Computed values

AuFeTe2(10-10) surface (space group P-3m1, #164), 14.3 Å slab by PW91 (remark: doubtful) → density of states within about 0.2 eV of the Fermi level 1.021 states/eV per atom
La2CoRuO6 (space group P21/c), (010) surface, 8.6 Å film by PW91 → density of states within about 0.2 eV of the Fermi level 0.573 states/eV per atom, spin polarisation near the Fermi level -94.58 %, largest spin moment on one atom 2.518 μB
ordered NbAs0.5P0.5(010) surface (space group Imm2, #44), 6.9 Å slab by DFT (LDA) → density of states within about 0.2 eV of the Fermi level 0.614 states/eV per atom
VS2 (space group P-3m1, #164), nanosheet, thickness 1 layer by DFT-PBEsol → density of states within about 0.2 eV of the Fermi level 0.784 states/eV per atom
Co2NiSi6 (space group Immm, #71) by DFT-PBEsol → density of states within about 0.2 eV of the Fermi level 0.243 states/eV per atom
Ta2C, (10-10) film, about 8 Å thick, with Nb for the outermost Ta by DFT-PBEsol → density of states within about 0.2 eV of the Fermi level 0.791 states/eV per atom
PtCu5 (space group C2/m, #12) by DFT-PBEsol → density of states within about 0.2 eV of the Fermi level 0.324 states/eV per atom
Co3Au (space group Pm-3m) by DFT-PBE → density of states within about 0.2 eV of the Fermi level 1.014 states/eV per atom, mean Fermi velocity 3.503 10⁵ m/s, spin polarisation near the Fermi level -74.07 %, largest spin moment on one atom 1.785 μB